Simulation summary

a learned potential (on structures that it relaxed and DFT didn't) gives CaMg7O8 [No. 225] (ion: H, by: interstitial, directions: 3) a migration barrier for interstitial H in all three directions, by a learned potential of 0.56 eV. r2SCAN gives RaBaWO5 [No. 12] a volume of 20.2 Å³ per atom.